First-principles data

r2SCAN predicts that Mn2Ge (P63/mmc) (+1% biaxial strain in the (0001) plane, other dimensions held) has a magnetic moment of 2.18 μ_B/atom.

r2SCAN+SOC predicts that MnSF (P3m1) (remark: not the ground state) has a magnetic moment of 1.33 μ_B/atom.

HLE16 gives Mn3ZnS2Te2 (Pm) (+3.6% shear strain between [001] and [010]) a magnetic moment of 0.00 μ_B/atom.

BEEF-vdW gives FeIr₃ (P4/mmm) ((001) in-plane biaxial strain of +2.25%) a magnetic moment of 0.00 μ_B/atom.

rVV10+U predicts that CoCrO₃ (R-3) has a magnetic moment of 0.80 μ_B/atom.

PBEsol+SOC predicts that Cu₂Co (P-3m1) has a magnetic moment of 0.48 μ_B/atom.

r2SCAN gives TiAu₂ (I4/mmm) ([100] axis strained uniaxially by +2.4%) a magnetic moment of 0.18 μ_B/atom.

optB86b-vdW gives Zr2FeZn3 (R-3m) a magnetic moment of 0.00 μ_B/atom.

AM05 predicts that HfAl₂Mn₃ (P4/mmm) (+3.6% shear deformation between [100] and [001]) has a magnetic moment of 1.22 μ_B/atom.

PBEsol gives MnFe2Ni3 (P2/m) a magnetic moment of 1.45 μ_B/atom.

MS-B86bl gives CsLiMnTe₂ (I-4m2) ((001) in-plane biaxial strain of -0.8%) (remark: not the ground state) a magnetic moment of 1.00 μ_B/atom.

LDA gives TiV₂SnS₈ (P2/m) a magnetic moment of 0.13 μ_B/atom.

r2SCAN gives Mg₂MnHf₃Ir₆ (Immm) a magnetic moment of 0.41 μ_B/atom.

HSE06 gives Ag₂Rh₃Zn (P4/mmm) a magnetic moment of 0.49 μ_B/atom.

r2SCAN predicts that L12 Fe₃Ga (+3% shear deformation between [001] and [110]) has a magnetic moment of 1.81 μ_B/atom.

PBEsol gives RuNi₄ (R-3m) (remark: doubtful) a magnetic moment of 0.37 μ_B/atom.